compound	symmetry	functional	volume [Å³/atom]
strontium cadmium oxide SrCdO2	#62	r2SCAN+D4	15.0